First-principles data

the B2Ga3P3Sb2 (11-20) surface (R3m) (d_slab = 3.8 Å) was studied in r²SCAN, where its surface energy equals 0.39 J/m².

Within GGA-PBEsol, the Br2ClTl3 (100) surface (Immm) (d_slab = 11.5 Å) is found to have a surface energy of 0.18 J/m².

Within HSEsol, the (100) surface of In2Sn5 (Immm) (8.4 Å film) is found to have a computed band gap of 0.00 eV.

the B3 aluminum arsenide (110) surface (d_slab = 12.1 Å) was studied in PBEsol+SOC (remark: doubtful: it includes the strain energy of another functional's geometry), where its surface energy equals 0.82 J/m².

The (100) facet of zirconium niobium vanadium nitride (ZrNb2VN4) (Imm2) (d_slab = 4.5 Å) was studied in HSE, where its work function equals 3.83 eV.

Within HSE, Ag3Hf3HgMg2Ti3 (Cmm2) is found to have an energy of formation of -0.09 eV per atom.

Within DFT-LDA, the (111) facet of Pd-In compound PdIn2 (Fm-3m) (d_slab = 14.7 Å) is found to have a density of states within about 0.2 eV of the Fermi level of 0.413 states/eV per atom.

Within HSE12, the ordered Hf0.5Ti0.5S2 (100) surface (P2_1) (d_slab = 5.8 Å) is found to have an electron affinity of 5.05 eV.

Within r2SCAN+rVV10, As incorporated on the Te sublattice (site 4 of 4) in Ge8SSe3Te4 (Pm) (sublattice concentration 1/8) is found to have a lattice constant a of 8.355 Å, a lattice constant b of 3.986 Å, a lattice constant c of 11.68 Å, a mean distance from the doped site to its 6 nearest neighbours of 2.805 Å and a change in volume per atom of -2.725 %.

Within r²SCAN, the ordered Ta0.5Nb0.5W3 (010) surface (Imm2) (d_slab = 11.2 Å) is found to have a mean distance to the nearest neighbour of 2.718 Å, a distance between the film's outermost nuclei of 9.109 Å and a shortest distance between two atoms of 2.669 Å.

Within HSE, the Mg-Y-Al compound MgYAl (P-62m) is found to have a computed band gap of 0.00 eV.

The (001) facet of Pt-Ag compound Pt7Ag4 (C2/m) (d_slab = 6.7 Å) was studied in GGA-PBEsol, where its density of states within about 0.2 eV of the Fermi level equals 1.085 states/eV per atom.